Simulation summary

formula, system, method, remark, result
clean Si(001)-2×1, "reaction SiH4(g) → SiH3* + H* (dissociative adsorption; SiH3 goes to the Ge atom and H to the Si atom) at neighbouring atoms of two dimers in one row (bare Si and bare Ge), 2.36 nm² cell", RPBE//r2SCAN+rVV10, not checked against measurements, adsorption energy before reaction (negative if bound) 0.18 eV
the reactant complex of the gas-phase reaction Ru(EtCp)2 + Si(OH)(NH2)3 → Ru(OSi(NH2)3)(EtCp) + EtCpH, singlet; second reactant: a molecular model of a silanol on nitride; surface modeled: silicon nitride; EtCpH: 1-ethylcyclopentadiene, r2SCAN-D4//ωB97X-D3(BJ), not checked against measurements, enthalpy at 298 K relative to the separated reactants -33.9 kJ/mol